First-principles data

[PBE] Li2AgCd, (110) film, about 9 Å thick: density of states within about 0.2 eV of the Fermi level = 0.535 states/eV per atom
[PBEsol] TiVO4(100) surface (space group No. 113), t_film = 4.6 Å: density of states within about 0.2 eV of the Fermi level = 0.377 states/eV per atom, spin polarisation near the Fermi level = 92.97 %, largest spin moment on one atom = 0.636 μB
[r2SCAN] L10 NiFe (space group P4/mmm): density of states within about 0.2 eV of the Fermi level = 0.554 states/eV per atom, mean Fermi velocity = 5.583 10⁵ m/s, spin polarisation near the Fermi level = -54.33 %, largest spin moment on one atom = 2.860 μB [lab value: Fe0.5Ni0.5 (alloy, Fm-3m): ordered moment 2.54 μB (single crystal, for Fe, 300 K, disordered, neutron scattering)]
[r2SCAN] 3R-NbSe2, 2D form, layer count 3: density of states within about 0.2 eV of the Fermi level = 0.845 states/eV per atom